Computed values

According to LDA, Cr3Ge in Pm-3n (-4.5% equibiaxial strain in (111), other strain components zero) has a mean density of states in a window of roughly ±0.2 eV centred on E_F of 0.675 states/eV per atom.

At the HISS level, CaGeO in P4/nmm (in the CaGeN lattice) shows a mean density of states in a window of roughly ±0.2 eV centred on E_F of 0.209 states/eV per atom.